{"formula": "Zr2BiSb", "sg": "R3m", "case": "-1.5% uniaxial strain along [0001]", "xc": "LDA", "calculated band gap [eV]": 0.00}
{"formula": "EuCa3Zn2", "sg": "P4mm", "xc": "HSE06", "calculated band gap [eV]": 0.00}
{"formula": "ZnLaSn", "sg": "P4/nmm", "case": "with the lattice vectors of MgLaSn", "xc": "r2SCAN-L", "calculated band gap [eV]": 0.00}
{"formula": "K2InTlI6", "sg": "R3", "xc": "r2SCAN", "calculated band gap [eV]": 1.68}